Simulation summary

Task: estimate the r²SCAN+U result for monoclinic Ag₂Co₂GeO₆ [C2/m, #12].
Answer: n(Ag 4d) per atom summed over filled states 9.9, VBM-referenced center of mass of the occupied Ag 4d partial DOS -2.16 eV, n(Co 3d) per atom summed over filled states 7.2, VBM-referenced center of mass of the occupied Co 3d partial DOS -2.19 eV, n(Ge 4s) per atom summed over filled states 0.6 and VBM-referenced center of mass of the occupied Ge 4s partial DOS -7.74 eV